First-principles data

According to DFT (r2SCAN), Au2Ba3Ga6La in #191 has an interband ε2 (3 eV) of 6.8 and an interband ε2 (5 eV) of 8.3.
At the r²SCAN+U level, MnNbO6Sr2 in #87 shows a mean Bader basin volume (Sr) of 15.8 Å³, a mean Bader basin volume (Mn) of 7.6 Å³, a mean Bader basin volume (Nb) of 8.7 Å³ and a mean Bader basin volume (O) of 12.9 Å³.
At the r²SCAN with spin–orbit coupling level, Ba2O6TeZn in #225 shows a valence split off energy of 0.018 eV, a valence spin splitting of 0.00 meV, a valence spin splitting coefficient α of 0.00 eV Å, a conduction spin splitting of 0.00 meV and a conduction spin splitting coefficient α of 0.00 eV Å.
At the DFT (r2SCAN) level, GeNb2Ni2Si in #26 shows an absorption of a small sphere in water (400 to 700 nm) of 12 μm²/μm³ and an absorption of a small sphere in water (700 to 1350 nm) of 4.4 μm²/μm³.
At the DFT (r2SCAN) level, Cs2F6Rh in #139 shows a bulk modulus of 18 GPa.
According to DFT (r2SCAN), Ga6IrMg2 in #164 has an electrons per atom (filled shells, Ir 5d) of 8.2, a band centre from the Fermi level (filled shells, Ir 5d) of -3.15 eV, an electrons per atom (filled shells, Ga 4s) of 1.1, a band centre from the Fermi level (filled shells, Ga 4s) of -6.82 eV, an electrons per atom (filled shells, Ga 4p) of 2.3 and a band centre from the Fermi level (filled shells, Ga 4p) of -4.23 eV.
At the DFT (r2SCAN) level, AlCu5Sc6 in #65 shows a shear modulus of 42.4 GPa, a Young's modulus of 110 GPa, a Poisson ratio of 0.30, a density of 4.88 g/cm³, a hydrostatic bulk modulus of 92.2 GPa and a universal anisotropy index of 0.46.
According to DFT (r2SCAN), CoNpO8Pb2 in #65 has a magnetic moment of 0.00 μB/atom.
According to r²SCAN+rVV10, La6P2SbTe3 in #12 has a unscreened plasma energy of free electrons of 2.53 eV, a least unscreened plasma energy over polarisations of 2.17 eV, a lowest plasmon of 1.38 eV, a width of clear window above plasmon of 0.00 eV, a sunlight absorbed by an opaque piece of 64 % and a daylight through a 10 nm film of 59 %.
At the DFT (r2SCAN) level, Th2Ru2Tl in Cmmm shows a volume of 23.9 Å³/atom.
At the DFT (r2SCAN) level, Y2IrCu in P21/m shows a colour CIELAB (L*) of 76, a colour CIELAB (a*) of 0.00, a colour CIELAB (b*) of -3 and a colour CIELAB (C*) of 3.
According to DFT (r2SCAN), Zr2IrAu in Amm2 has a unscreened plasma energy of free electrons of 3.46 eV, a least unscreened plasma energy over polarisations of 3.15 eV, a lowest plasmon of 13.61 eV, a sunlight absorbed by an opaque piece of 43 %, a daylight through a 10 nm film of 26 % and a width of hyperbolic range of 0.00 eV.
At the r²SCAN+U level, Ca2CrF6 in #14 shows a mean spins with what they induce (Cr) of 4 μB.
At the r²SCAN+U level, MnSnF6 in Fm-3m shows a density of 3.54 g/cm³. Measurements on MnSnF6 (LiSbF6 type, R-3) find a density of 3.98 g/cm³ (pycnometry).
At the DFT (r2SCAN) level, La2Cu4AlSi3 in P-4m2 shows an absorption of a small sphere in water (400 to 700 nm) of 15 μm²/μm³ and an absorption of a small sphere in water (700 to 1350 nm) of 7.7 μm²/μm³.
According to r²SCAN+rVV10, HfPu2Se6Tl2 in #12 has a site moments (Pu) of 4.81 μB.
According to DFT (r2SCAN), Co4Fe3 in #160 has a bulk modulus of 197 GPa.
At the hybrid DFT (HSE06) level, Ni2PtS6 in C2/m shows a computed least direct gap of 0.82 eV, a computed band gap with spin-orbit coupling of 0.57 eV and a computed least direct gap with spin-orbit coupling of 0.82 eV.
At the r²SCAN+rVV10 level, H2Te in #11 shows a field gradient Vzz (Te) of -61.5 ×10²¹ V/m² and a field gradient's asymmetry (Te) of 0.37.
At the DFT (r2SCAN) level, VCo2Ga3 in P4/mmm shows a resistivity times mean free path along worst axis of 33.5 ×10⁻¹⁶ Ω m².
At the DFT (r2SCAN) level, Au2COSc6 in #225 shows an electrons per atom (filled shells, Sc 3d) of 1.8, a band centre from the Fermi level (filled shells, Sc 3d) of -2.01 eV, an electrons per atom (filled shells, Au 5d) of 9.5, a band centre from the Fermi level (filled shells, Au 5d) of -4.61 eV, an electrons per atom (filled shells, C 2p) of 3.5 and a band centre from the Fermi level (filled shells, C 2p) of -2.85 eV.
According to DFT (r2SCAN), AlB6Ba7O18 in #148 has a bulk modulus of 69 GPa.
According to hybrid DFT (HSE06), CaGa2P2 in P63/mmc has a computed least direct gap of 1.58 eV and a computed band gap with spin-orbit coupling of 0.76 eV.
At the DFT (r2SCAN) level, FeMnRuV in #216 shows an absorption of a small sphere in water (400 to 700 nm) of 8.9 μm²/μm³ and an absorption of a small sphere in water (700 to 1350 nm) of 2.8 μm²/μm³.
According to DFT (r2SCAN), CoNiTi6 in #139 has a nearest neighbours (Ti–Co) of 2.59 Å, a nearest neighbours (Ti–Ni) of 2.59 Å and a nearest neighbours (Ti–Ti) of 2.84 Å.
According to DFT (r2SCAN), PSc5Te4 in #166 has a states at the Fermi level per eV per atom of its element (Sc 3d) of 1.08, a states at the Fermi level per eV per atom of its element (P 3p) of 0.047, a states at the Fermi level per eV per atom of its element (Te 5s) of 0.006 and a states at the Fermi level per eV per atom of its element (Te 5p) of 0.072.
According to DFT (r2SCAN), BaF8Y2 in #123 has a mean Bader charge (Ba) of 1.75 e, a mean Bader charge (Y) of 2.42 e and a mean Bader charge (F) of -0.82 e.
According to DFT (r2SCAN), Ru2YZn20 in #227 has a field gradient Vzz (Y) of 0.00 ×10²¹ V/m², a field gradient Vzz (Ru) of -8.37 ×10²¹ V/m², a field gradient's asymmetry (Ru) of 0.00, a quadrupole coupling size (Ru) of 93.1 MHz and a highest NQR line (Ru) of 27.9 MHz.
According to DFT (r2SCAN), Sc2PdIn8 in P4/mmm has a colour CIELAB (L*) of 84, a colour CIELAB (a*) of 1, a colour CIELAB (b*) of 3 and a colour CIELAB (C*) of 3.
According to DFT (r2SCAN), FeMgPdRh in #216 has a states at the Fermi level per eV per atom of its element (Fe 3d) of 1.14, a states at the Fermi level per eV per atom of its element (Rh 4d) of 0.54 and a states at the Fermi level per eV per atom of its element (Pd 4d) of 0.41.
At the DFT (r2SCAN) level, TlFe2S2 in Cmcm shows an electron mass (along c) of 1.4 m_e, an electron mass (along a) of 2.2 m_e and an electron mass (along b) of 5.8 m_e.
At the DFT (r2SCAN) level, Mg3CuAu2 in Cmmm shows a nearest neighbours (Mg–Au) of 2.76 Å and a nearest neighbours (Mg–Cu) of 2.77 Å.